Simulation summary

| Compound | Symmetry | Theory | Result |
|---|---|---|---|
| Ca2O6ScZr | P2_1/c | DFT-r2SCAN | volume dependence of the magnetic moment, ∂ln m/∂ln V 0.25; bulk modulus B 146 GPa |
| AgCl5KPu | C2/c | r2SCAN+rVV10 | calculated VBM–CBM gap 1.0 eV |
| C16H16N2O5S | P2_1 | r2SCAN+rVV10 shifted to the HSE06 gap | refractive index at 589 nm in a direction 30° from the a axis 1.69; 589 nm refractive index for polarization 39° off the c-axis 1.85; refractive index nb at 589 nm 1.86 |
| Mo5ScW4 | P4/mmm | DFT-r2SCAN | reflectivity at 450 nm 53 %; reflectivity at 550 nm 61 %; reflectivity at 633 nm 65 %; reflectivity at 650 nm 64 % |